Simulation summary

PET-MAD-S 1.6 (machine-learned potential) run on ScInN2 (R-3m), neutral point defect In_Sc, supercell size: 28 atoms, reference: pure elements finished: defect formation energy = 4.81 eV